Calculated properties

Calculations on monoclinic ordered Cs0.75Rb1.25O (space group Cm, No. 8) (Cm order with 42% unlike pairs) with RPBE yield an energy relative to the Cm order with 58% unlike pairs of 0.485 meV/atom.

With DFT-PBEsol, we obtain for monoclinic ordered In0.5Ga0.5Sb (space group Cm, No. 8) (Cm order with 54% unlike pairs) an energy relative to the Cm order with 58% unlike pairs of 5.190 meV/atom.

Calculations on monoclinic ordered Mg0.5Zn0.5Te (space group Cm, No. 8) (Cm order with 54% unlike pairs) with HSE03 (remark: doubtful: it includes the strain energy of another functional's geometry) yield an energy relative to the Cm order with 58% unlike pairs of 3.245 meV/atom.